DFT results

The (10-10) surface plane of IrCo4Pt (P-3m1) (11.3 Å film) was studied in DFT-PBEsol, where its workfunction equals 4.96 eV. KAgC2 (P4/mmm) was studied in DFT-r2SCAN, where its unit-cell parameter a equals 4.252 Å, its lattice constant c equals 5.293 Å, its density ρ equals 2.967 g/cm3, its average nearest-neighbor distance equals 1.895 Å and its average distance between K and its 8 nearest neighbours equals 3.070 Å.